* LiCa2Zn (space group Fm-3m): LDA formation enthalpy -0.1 eV/atom
* Hf3Ti2Pt3C (space group P4/mmm): r2SCAN formation enthalpy -0.9 eV/atom
* TlLaS2 (space group R-3m): r2SCAN+rVV10 formation enthalpy -1.7 eV/atom
* YFeI (space group P-3m1): r2SCAN formation enthalpy -0.7 eV/atom
* Co(VO)2(PO4)2·4H2O (space group I4/m): r2SCAN+U formation enthalpy -1.8 eV/atom
* HgZnPo2 (space group P3_221), ISPIN = 1: r2SCAN+rVV10 formation enthalpy -0.1 eV/atom
* MnVCl6 (space group Fdd2): PBE formation enthalpy -1.2 eV/atom
* RbMn4AsS3 (space group I4mm): r2SCAN+rVV10 formation enthalpy -0.9 eV/atom
* K2TlVSe4 (space group I-42m): r2SCAN+rVV10 formation enthalpy -1.0 eV/atom
* Li2CuMn3O8 (space group C2/m): PBE formation enthalpy -1.7 eV/atom
* ScMgRuAu (space group F-43m): r2SCAN formation enthalpy -0.5 eV/atom
* K3Mg2F7 (space group I4/mmm): PBE0 formation enthalpy -3.3 eV/atom